According to HSE06-D3(BJ)//r2SCAN+rVV10, the reaction Fe* + 3 F* + SiBr4(g) → Fe vacancy + FeF2Br(g) + SiFBr3(g) at a top Fe atom (originally bonded to 5 F) on FeF3(01-12) surface at its five-coordinated site (surface unit cell of 1.33 nm²) (remark: r2SCAN+rVV10 missed its lab check on which materials etch) has a ΔE_rxn per atom removed (overall reaction) of 3.52 eV.
At the PBEsol on rescaled r2SCAN geometries level, one sulfur atom introduced into the amorphous Ti35Si22N43 structure (mean of the supercells, without zero-point correction) (remark: not checked against measurements; the glass itself settled at a saddle, which makes this unsure; for H in metallic glasses such barriers are mostly above the measured ones; a learned potential made the glass) shows an activation energy for permeation per atom relative to triplet S2 gas of 0.90 eV.
At the harmonic transition-state theory on RPBE//rev-vdW-DF2 level, the reaction Ti(CH3)2Cp2* → Ti(cyclo[CCHCHCHCH])(CH3)2(Cp)* + H* on Si/Ti-terminated Ti5Si3(0001) (remark: the program warned about an electronic state; the barrier may be too low, as DFT didn't follow the whole path) shows a log10 of the rate constant of the forward reaction in s⁻¹ at 200 °C of 5.8, a log10 of the rate constant of the forward reaction in s⁻¹ at 300 °C of 6.9, a log10 of the rate constant of the forward reaction in s⁻¹ at 400 °C of 7.8 and a log10 of the probability of reaction per surface impingement from the gas at 300 °C of -10.0.
At the HSE06 on r2SCAN geometries level, a Ga atom (bonded to 4 O; 2.48 Å from the defect) at interstitial H (charge -1; as a hydroxyl; nearest metals Ga at 2.5 Å, Ga at 2.5 Å, In at 2.6 Å, In at 2.7 Å and In at 2.8 Å) in non-crystalline In–Ga–Zn oxide with [In]:[Ga]:[Zn] = 4:1:1 (remark: such values missed their lab check; a learned potential made the glass; the structure isn't a minimum in HSE06; metals trap two of the electrons, and in HSE06 such forms are almost never as stable as charge +1) shows a gallium-71 quadrupolar coupling C_Q of 25.0 MHz.
According to ωB97M-V/SMD//B3LYP-D4, the HF-assisted Si-O hydrolysis step in aqueous etching of SiO2 (modeled by the SiF3-OSi(OH)3 cluster) (extra explicit waters: 3, etchant: 1 M, mechanism: associative) (remark: this method missed its lab check) has a ΔG of the reactant complex vs. separated reactants (25 °C) of 18.2 kJ/mol.
According to HISS, S_N–V_Ga in gallium(III) nitride (GaN) (net magnetization 3 μB (q = +1), 2 μB (q = 0), metastable geometry for q = 0) (remark: the spin is unsure) has a configuration coordinate displacement ΔQ for the +1/0 transition of 1.77 amu^½ Å and a largest single-atom relaxation between charge states +1 and 0 of 0.11 angstrom.
At the DFT (PBEsol) level, migration of the Hf_Ga–V_Ga pair in gallium(III) arsenide (GaAs) (path: the lowest for long-range travel, charge -2) (remark: a rival form or path lies close; the same calculation in r2SCAN missed its lab check) shows a volume of migration, defined as +∂Em/∂p of 1.9 Å³, a rate of change of the diffusion barrier with equibiaxial tensile strain in the (001) plane, lowest value over orientations of -44 meV/%, a strain derivative of the migration barrier for biaxial strain in the (001) plane (tensile positive), maximum over orientations of 29 meV/%, a min. dE_m/dε over orientations (uniaxial stress ∥ [110], tensile ε > 0) of -31 meV/% and a largest (most positive) strain coefficient of the migration energy among orientations, under uniaxial tension along [110] of 39 meV/%.
According to rev-vdW-DF2 on r2SCAN+rVV10 geometries, the reaction Si-N + CH3OH → Si-OCH3 + H-N of one molecule with one Si-N bond in Si2N2O (amorphous) (lowest of all such bonds tested) (remark: barely checked against measurements; a learned potential made the glass; probably about 0.2 eV too low, to judge by coupled cluster on molecules; the attacked bond doesn't fully break) has an energy of the transition state with respect to the separated reactants (free molecule and glass) of 0.96 eV.
According to HSE06-D3(BJ)//r2SCAN+rVV10, the etch step (*N)2(*NH)ZrF + HF(g) + H2O(g) → (*N)2ZrF2···*NH2 + H2O(g) (HF adding across the Zr-N back bond (to *NH), with H2O as the proton's relay; Zr in place of the reacting Si atom; the site also has a dative bond to *NH) on β-Si3N4(0001) with a mixed termination of 6.0 NH2 nm⁻² and 6.0 NH nm⁻² (1.50 nm² supercell) (remark: not checked against measurements; a proton is already shared or passed in the adsorbed state) has a total binding energy of the two coadsorbed reactants relative to the free molecules and surface (negative if bound) of -1.33 eV.
At the PBEsol on r2SCAN geometries level, one impact of a neutral 35 eV Ar atom on silicon (100) (clean p(2×2) buckled-dimer starting surface, added fluorine coverage 13.5 nm⁻²) (normal incidence, impact parameter 0.72 Å to F (1.0 Å above the top) and 1.81 Å to Si (0.2 Å below the top), slab at 0 K, at the instant of peak force on the projectile) (remark: not checked against measurements; one trajectory, not a mean) shows a system potential energy measured from that of the unperturbed target and the free projectile of 11.15 eV.
According to r2SCAN meta-GGA, heavily doped GaSb (F-43m) with 1.56% substitution of Sb by C ([C] = 2.7×10²⁰ cm⁻³) (periodic dopant array, charge state q = 0, cell fixed to the undoped r2SCAN+rVV10 lattice, no SOC) (remark: not checked against measurements) has a L-valley offset from the conduction band edge in the undoped material of 0.194 eV, a doping-induced shift of the L valley relative to the conduction band edge of 0.066 eV, an undoped-host conduction valley offset from the CBM at 0.81 along Γ→X of 0.558 eV and a shift in CB valley position relative to EC after doping, at 0.81 of the distance from the zone center to X of 0.107 eV.
At the HSE06 hybrid DFT level, Be on Al's site in α-Al2O3 (space group R-3c) (charge +2, spin 3/2, about C3 symmetry, nucleus: Al with 6 O at 1.85 to 1.97 Å, 3.41 Å from the atom with the most spin, mean of 3 alike) shows an e²qQ/h of ²⁷Al of 1.95 MHz, an electric field gradient asymmetry parameter of 0.68, a local spin population from Voronoi analysis of 0.000 electrons, an integrated s spin density inside the atomic PAW sphere of -0.001 electrons and a p-projected spin magnetization within the atom's PAW sphere of -0.001 electrons.